DFT results

Within r2SCAN on HSE06 geometries, carbon incorporated on the nitrogen sublattice complexed with a boron-on-nitrogen antisite in h-boron nitride (P6_3/mmc, hexagonal) (at the measured lattice, charge 0, spin 1/2, about C1 symmetry, nucleus: B with 2 N at 1.42 Å and 1 B at 1.60 Å, 1.6 Å from the atom with the most spin) is found to have a quadrupole coupling eQVzz/h of ¹¹B of 4.35 MHz and a net spin on the atom (in its Voronoi cell) of 0.056 electrons.
Within HSE, boron incorporated on the silicon sublattice complexed with aluminum incorporated on the silicon sublattice in β-silicon carbide (3C polytype, charge -1, spin 1/2, about Cs symmetry, nucleus: B with 4 C at 1.69 to 1.86 Å, part of the defect, 1.69 Å from the atom with the most spin) is found to have a quadrupole coupling eQVzz/h of ¹¹B of 1.04 MHz, a field-gradient asymmetry η of 0.21, a net spin on the atom (in its Voronoi cell) of 0.007 electrons, a net s spin on the atom (in its PAW sphere) of -0.004 electrons and a net p spin on the atom (in its PAW sphere) of 0.002 electrons.